First-principles data

compound & symmetry & system & method & remark & Voronoi spin population of the atom [electrons] \\
\hline
diamond cubic silicon & Fd-3m & tin-nitrogen pair (Sn_Si–N_i), charge 0, spin 1/2, about Cs symmetry, nucleus: Si with 1 N at 1.76 Å, 3 Si at 2.32 to 2.65 Å and 1 Sn at 2.63 Å, 2.65 Å from the atom with the most spin & PBEsol on HSE06 geometries & sensitive to the k-mesh & 0.032 \\